DFT results

formula & symmetry & system & functional & remark & average electron effective mass [mₑ] & expt. \\
\hline
bayerite (H$_{3}$AlO$_{3}$) & - & - & PBE+D3(BJ) & - & 0.43 & - \\
HfZr$_{3}$O$_{8}$ & #121 & P = 6 GPa & PBE & - & 0.78 & - \\
Ba$_{2}$LiScO$_{4}$ & #123 & (001)-plane biaxial strain: +1%, cell clamped out of plane & RPBE & - & 0.54 & - \\
Sn$_{3}$BrI$_{5}$ & #156 & - & rVV10 & - & 0.39 & - \\
Ca$_{2}$HfO$_{4}$ & #55 & - & BLYP & - & 0.70 & - \\
MgZn$_{3}$S$_{4}$ & #25 & biaxially strained by +3% in the (001) plane & LDA & - & 0.18 & - \\
monoclinic HfO$_{2}$ & - & biaxially strained by -2% in the (001) plane & PW91 & - & 1.54 & - \\
rhombohedral RbGeI3 & R3m & +3% biaxial strain in the (10-10) plane, other dimensions held & vdW-DF-cx & doubtful: the k-mesh, or the interpolation on it, may be too coarse & 0.20 & - \\
HfTi$_{3}$O$_{8}$ & #8 & - & WC & doubtful & 2.44 & - \\
CsNbWO$_{6}$ & #74 & biaxially strained by +1.5% in the (100) plane & PBE & - & 0.81 & - \\
Cu2PbO2 & C2/c & +1.12% shear strain between [001] and [010] & mBJ & - & 0.45 & - \\
HfZrCl8 & P-1 & -2.4% biaxial strain in the (100) plane & PBE+D3(BJ) & doubtful & 4.26 & - \\
InGa3Se3S & P3m1 & at 3 GPa & r2SCAN+D3(BJ) & doubtful & 0.16 & - \\
pyrite-type HInO$_{2}$ & - & - & PBEsol & - & 0.20 & - \\
Na$_{2}$TaNbO$_{6}$ & #146 & biaxially strained by -0.75% in the (0001) plane & AM05 & doubtful: the k-points may have missed a band edge, or a crossing of bands & 2.65 & - \\
SnPO$_{3}$ & #12 & - & rev-vdW-DF2 & - & 0.54 & - \\
WMoTeSe3 & P1 & +1% uniaxial strain along [001] & optB88-vdW & - & 0.64 & - \\
Ga3AlO6 & R3 & +1% biaxial strain in the (0001) plane & LDA & - & 0.28 & - \\
Si3GeO8 & Pmmm & +1.5% uniaxial strain along [100] & r²SCAN & - & 0.43 & - \\
CsAuSe & Cmcm & +0.75% biaxial strain in the (001) plane & r²SCAN & - & 0.37 & - \\
Zn$_{2}$SnGeO$_{6}$ & #146 & biaxially strained by +0.75% in the (10$\bar{1}$0) plane & PBE & - & 0.19 & - \\
GeSi4 & R3m & -0.75% biaxial strain in the (0001) plane & GFN1-xTB (tight binding) & - & 0.35 & - \\
W$_{2}$SSe$_{3}$ & #31 & biaxially strained by -1.5% in the (001) plane & GFN1-xTB (tight binding) & doubtful & 0.51 & - \\
PbGe3Si2N8 & Pm & - & PW91 & - & 0.33 & - \\
GeSi$_{5}$N$_{8}$ & #6 & +3.38% shear deformation between [001] and [010] & PBE & - & 0.46 & - \\
WMo$_{3}$S$_{8}$ & #187 & under uniaxial strain of -0.75% in the [11$\bar{2}$0] direction & PBE+D3(BJ) & doubtful & 0.58 & - \\
tetragonal PbTiO$_{3}$ & - & - & PBE+U & doubtful & 1.09 & - \\
Zr$_{2}$As$_{3}$PS$_{12}$ & #6 & +0.75% shear deformation between [001] and [010] & PBE & - & 0.84 & - \\
Pb$_{2}$ZrTiO$_{6}$ & #123 & P = 7.5 GPa & LDA & doubtful & 0.67 & - \\
LaNaOS & #129 & - & PBEsol & - & 0.46 & - \\
14H-SiC & P3m1 & +2% biaxial strain in the (0001) plane & GFN1-xTB (tight binding) & - & 0.64 & unstrained SiC (α, wurtzite, P63mc): electron mass 0.6 m_e \\
In4Se3S & P3m1 & - & PBE+D3(BJ) & - & 0.08 & - \\